Computed values

With DFT-HSE06, we obtain for ordered Mg₀.₈Zn₀.₂O (space group I4/mmm, tetragonal) a computed smallest valence-to-conduction band separation at the same k-point of 5.49 eV, a calculated density of 4.29 g/cc and an energy relative to the most stable decomposition products of 26 meV atom⁻¹.